monoclinic RhMoNb₄ in P2/m, no. 10
functional: r2SCAN
Nb 4d orbital occupancy per atom: 4.2
occupied Nb 4d band center relative to the Fermi level: -2.23 eV
Mo 4d orbital occupancy per atom: 5.3
occupied Mo 4d band center relative to the Fermi level: -2.22 eV
Rh 4d orbital occupancy per atom: 8.2
occupied Rh 4d band center relative to the Fermi level: -3.27 eV